Computed values

- SiO2 on the polar faces of Al0.25Ga0.75N, Ga atom (bonded to 3 N at 1.92 to 2.01 Å and 1 O at 2.06 Å; 1.6 Å from the defect's centre; 0.7 Å into the Al0.25Ga0.75N from the interface at the metal face (0001) of Al0.25Ga0.75N) at a Ga dangling bond (backed by three N) with added F (charge 0; at the interface at the metal face (0001) of Al0.25Ga0.75N) in a stack: hybrid DFT (HSE06) (remark: one small model of the interface; the passivant doesn't stay bonded at the defect; the defect has rebonded away from its first site) ground-state IAO charge of Ga 0.99 e
- Al0.25Ga0.75As/GaAs(001) with the Al0.25Ga0.75As coherently strained to the substrate, Ga atom (bonded to 3 As at 2.44 to 2.47 Å and 1 Ga at 2.54 Å; bonded to the added Ga; 6.4 Å into the Al0.25Ga0.75As from the interface) at Ga on As's site (charge 0; spin moment 2 μB; 4.9 Å into the Al0.25Ga0.75As from the interface) in a stack: hybrid DFT (HSE06) (remark: one small model of the interface; the alloy is an ordered stand-in) ground-state IAO charge of Ga 0.06 e
- Al2O3 on the Ga-terminated GaSb(001) surface, Ga atom (bonded to 3 O at 1.92 to 2.08 Å and 1 Sb at 2.69 Å; at the interface) in a stack: hybrid DFT (HSE06) (remark: one small model of the interface) ground-state IAO charge of Ga 0.73 e